Calculated properties

When the (011) surface of Na2Ca2(CO3)3 (Amm2) is calculated with r2SCAN+rVV10, the specific surface energy is 0.7 J m⁻².
When the (111) surface of LaMg8Al4 (I4/mmm) is calculated with r²SCAN, the specific surface energy is 0.8 J m⁻².
When the (130) surface of HfNb2C3 (Immm) is calculated with r²SCAN, the specific surface energy is 1.7 J m⁻².
When the (110) ZnP2 surface (Imm2) is calculated with r²SCAN, the specific surface energy is 0.7 J m⁻².